| Crystal | Symmetry | Method | Result |
|---|---|---|---|
| BiPaO4 | P4/mmm | r²SCAN | electronic part of the relative permittivity (ε_el) 6.42; lowest optical phonon frequency 80 cm-1; maximum zone-center phonon frequency with LO-TO splitting 584 cm-1 |
| ordered Ba0.5Ca0.5Ga2O4 | Imm2 | r²SCAN | electronic part of the relative permittivity (ε_el) 3.32; frequency of the lowest Γ-point optical mode 81 cm-1; maximum zone-center phonon frequency with LO-TO splitting 807 cm-1 |
| Sr2ScNbO6 | P21/c | r²SCAN | electronic part of the relative permittivity (ε_el) 4.51; frequency of the lowest Γ-point optical mode 81 cm-1; maximum zone-center phonon frequency with LO-TO splitting 813 cm-1; average polar-mode frequency ⟨ω⟩ 171 cm-1 |
| Na5Li2P5O16 | C2/c | r²SCAN | electronic part of the relative permittivity (ε_el) 2.29 |